DFT results

According to transition-state theory on optB88-vdW//r²SCAN+rVV10, the reaction O-[C3H9Si]* + Ru(EtCp)2 → O-Ru(EtCp)* + [C3H9Si]EtCp (Ru(EtCp)2 = bis(ethylcyclopentadienyl)ruthenium) at a full inhibitor layer of (dimethylamino)trimethylsilane (bound by SiMe3(NMe2) + H* → SiC3H9* + C2H7N; 3.1 per nm²), less one molecule per cell, on hydroxyl-covered (-111) face of monoclinic-phase HfO2 with 2.3 singly coordinated and 2.3 bridging OH species per nm² (1.31 nm² cell, gas at 10 Pa) (remark: not checked against measurements; from a constrained structure, not a true saddle; the reference layer relaxed to a lower form; with estimated vibrations) has a log10 of the forward rate constant from the adsorbed state (s⁻¹) at 250 °C of -28.1. According to transition-state theory on rev-vdW-DF2//r²SCAN+rVV10, the reaction Mo(CO)6 → Mo(CO)5* + CO at a full inhibitor layer of octylphosphonic acid (bound by OctPO3H2 + OH* → PC8H18O3* + H2O; 4.1 per nm²) on amorphous SiO2 with 4.1×10¹⁴ OH/cm² (1.45 nm² cell, gas at 10 Pa) (remark: not checked against measurements; from a constrained structure, not a true saddle; one patch of a glass that a learned potential made; the slab has a lower form; with estimated vibrations) has a log10 of the forward rate constant from the adsorbed state (s⁻¹) at 250 °C of -49.4.